DFT results

[HSE06] Dy-substituted m-phase Hf₀.₅Zr₀.₅O₂ (P21/c) with a Dy cation fraction of 12.5% and a compensating O-vacancy fraction of 3.12%, stress-free, Hf₁₄Zr₁₄Dy₄O₆₂ SQS supercell, one configuration (remark: not checked against measurements; 4f levels left out): calculated bandgap (counting any defect levels) = 5.23 eV
[HSE06 on r2SCAN+rVV10 geometries] antipolar orthorhombic (Pbca) ZrO2 with Ca on 6.25% of the cation sites and compensating vacancies on 3.12% of the O sites, stress-free, one quasi-random Zr30Ca2O62 cell (remark: not checked against measurements): calculated bandgap (counting any defect levels) = 5.12 eV
[HSE06] hexagonal wurtzite AlN containing indium on 16.7% of cation sites, arranged as whole columns along [0001], unstrained Al₄₀In₈N₄₈ supercell (remark: this method missed its lab check): calculated bandgap (counting any defect levels) = 4.30 eV
[HSE06 on r2SCAN+rVV10 geometries] Si-doped polar orthorhombic (Pca2_1) HfO₂ with Si on 6.25% of cation sites, the dopants filling adjacent cation planes normal to the polar phase's c axis in turn, zero stress, Hf₃₀Si₂O₆₄ supercell, lowest-energy unconstrained polarization switching path found for 32 formula units: calculated bandgap (at the transition state) = 6.02 eV
[HSE06 on r2SCAN+rVV10 geometries] tetragonal P42/nmc Hf₀.₅Zr₀.₅O₂ with Gd substituting 6.25% of the cation sites and charge-compensating vacancies on 1.56% of the O sites, epitaxially strained to the (001) plane of the polar phase at 0% biaxial strain, in its own lowest-energy orientation, single Hf₁₅Zr₁₅Gd₂O₆₃ SQS (remark: not checked against measurements; 4f levels left out): calculated bandgap (counting any defect levels) = 5.72 eV
[HSE06 on r2SCAN+rVV10 geometries] layered hexagonal GaN doped with 41.7 cat% Er, held flat, stress-free, Ga₂₈Er₂₀N₄₈ SQS supercell, one configuration (remark: this method missed its lab check; 4f levels left out): calculated bandgap (counting any defect levels) = 2.24 eV
[HSE06] tetragonal (P42/nmc) Hf0.5Zr0.5O2 with La on 3.12% of the cation sites and Ta on 3.12% of the cation sites, stress-free, one quasi-random Hf15Zr15LaTaO64 cell (remark: not checked against measurements): calculated bandgap (counting any defect levels) = 5.66 eV
[HSE06 on r2SCAN+rVV10 geometries] polar Pca2₁ phase of Hf₀.₅Zr₀.₅O₂ with 12.5 cat.% Sc and compensating vacancies on 3.12% of O sites, (111) thin film under +2% biaxial strain, one quasirandom Hf₁₄Zr₁₄Sc₄O₆₂ supercell (remark: not checked against measurements; the polar phase is strongly distorted): calculated bandgap (counting any defect levels) = 5.24 eV
[HSE06 on r2SCAN+rVV10 geometries] Pca2₁ Hf₀.₅Zr₀.₅O₂ with Ca on 6.25% and W on 6.25% of the cation sites, zero pressure, single Hf₁₄Zr₁₄Ca₂W₂O₆₄ SQS realization, uniform (no nucleation or domain walls) switching via Pbcm with through-plane O displacement past the cations: calculated bandgap (at the transition state) = 3.82 eV
[PBEsol] wurtzite ZnO with 25% Mg on the cation sublattice, the Mg atoms filling neighboring basal planes in turn, unstrained Zn₃₆Mg₁₂O₄₈ supercell (remark: the same calculation in HSE06 missed its lab check): calculated bandgap (counting any defect levels) = 1.14 eV
[r2SCAN] Zn/Ta co-doped rocksalt AlN with 4.17% Zn and 2.08% Ta on the cation sites, stress-free, Al₄₅Zn₂TaN₄₈ SQS supercell, one configuration (remark: the same calculation in HSE06 missed its lab check): calculated bandgap (counting any defect levels) = 2.39 eV
[r2SCAN+rVV10] wurtzite Al₀.₇₅Sc₀.₂₅N alloyed with Zn and Ti at 8.33% and 8.33% of the cation sites, respectively, stress-free, Al₂₈Sc₁₂Ti₄Zn₄N₄₈ SQS supercell, one configuration (remark: the same calculation in HSE06 missed its lab check): calculated bandgap (counting any defect levels) = 1.96 eV
[r2SCAN] antipolar orthorhombic (Pbca) HfO2 with Lu on 3.12% of the cation sites and Nb on 3.12% of the cation sites, stress-free, one quasi-random Hf30LuNbO64 cell (remark: not checked against measurements): calculated bandgap (counting any defect levels) = 3.58 eV
[HSE06 on r2SCAN+rVV10 geometries] Al₀.₆₇Sc₀.₃₃N (wurtzite), Ga content 16.7% of cation sites, (0001) thin film under -2% biaxial strain, one quasirandom Al₂₄Sc₁₆Ga₈N₄₈ supercell (remark: this method missed its lab check): calculated bandgap (counting any defect levels) = 4.83 eV
[HSE06 on r2SCAN+rVV10 geometries] wurtzite AlN alloyed with Mg and Ta at 16.7% and 8.33% of the cation sites, respectively, (0001)-oriented film at +2% epitaxial strain, biaxial, one Al₃₆Mg₈Ta₄N₄₈ special quasirandom structure, uniform switching through the hexagonal layered (h-BN-type) phase: calculated bandgap (at the transition state) = 1.58 eV
[LDA] B-substituted m-phase HfO₂ (P21/c) with a B cation fraction of 12.5% and a compensating O-vacancy fraction of 3.12%, stress-free, Hf₂₈B₄O₆₂ SQS supercell, one configuration (remark: not checked against measurements): calculated bandgap (counting any defect levels) = 3.92 eV
[DD-PBE0 on r2SCAN+rVV10 geometries] rutile TiO₂ codoped with 1 Sc_Ti and 1 F_O per 16 f.u., most stable ordering identified (Cm), optimized at zero stress (remark: not checked against measurements): calculated bandgap = 3.15 eV
[HSE06 on r2SCAN+rVV10 geometries] (010) 180° domain wall in orthorhombic Pca21 ZrO₂, tetragonal pattern retained, polar layers in registry, -2% biaxial strain perpendicular to the polar axis (remark: not checked against measurements): calculated bandgap (of a single domain, on the supercell's k-mesh) = 5.51 eV, calculated bandgap (with the walls, on the supercell's k-mesh) = 5.46 eV, ΔE_VBM relative to a single domain = 0.08 eV, CBM relative to the single-domain CBM = 0.04 eV
[r2SCAN+rVV10] the 180° domain wall on (31-40) in wurtzite AlN, an IDB* with a kink every 3½ cells, whose step moves those kinks, at +3% biaxial strain across the polar axis (remark: not checked against measurements; small changes of the gap are unreliable): calculated bandgap (of a single domain, on the supercell's k-mesh) = 4.26 eV, calculated bandgap (with the walls, on the supercell's k-mesh) = 4.16 eV, ΔE_VBM relative to a single domain = 0.07 eV, CBM relative to the single-domain CBM = -0.03 eV
[HSE06] wurtzite AlN alloyed with Zn and Ti at 25% and 25% of the cation sites, respectively, stress-free, Al₂₄Zn₁₂Ti₁₂N₄₈ SQS supercell, one configuration (remark: this method missed its lab check): calculated bandgap (counting any defect levels) = 2.42 eV
[PBEsol] monoclinic HfO₂ (P21/c) alloyed with Ce at 6.25% of the metal sites, epitaxially strained to the (001) plane of the polar phase at +2% biaxial strain, in its own lowest-energy orientation, single Hf₃₀Ce₂O₆₄ SQS (remark: not checked against measurements): calculated bandgap (counting any defect levels) = 2.16 eV
[LDA] TiO₂ (anatase, 8 f.u. cell, 2 Ce in place of Ti), space group P1̄, single quasi-random configuration, relaxed stress-free cell (remark: not checked against measurements; the anatase cell is partly reconstructed): calculated bandgap = 1.71 eV
[LDA] perovskite-structured SrZrO₃, epitaxial (111) film, +2% in-plane biaxial strain, P21/c symmetry (remark: not checked against measurements): calculated bandgap = 3.68 eV
[HSE06 on r2SCAN+rVV10 geometries] 3-layer stack of MoSi2N4 in AbBcBbA BaAcAaB AbBcBbA stacking, atomic planes listed from the bottom, A/B/C for anions and a/b/c for cations (remark: not checked against measurements): calculated bandgap = 2.31 eV